First-principles data

- Ni3Al5 [P4/mmm], +2% equibiaxial strain in (001), other strain components zero: PET-MAD-S 1.6 (machine-learned potential) ΔE vs. the undeformed cell 8.086 meV/atom, mean biaxial stress (tension positive) 4.848 GPa
- Ta2AsP [Imm2], +0.75% uniaxial strain along [100]: PET-MAD-S 1.6 (machine-learned potential) ΔE vs. the undeformed cell 0.720 meV/atom, uniaxial stress (tension positive) 1.862 GPa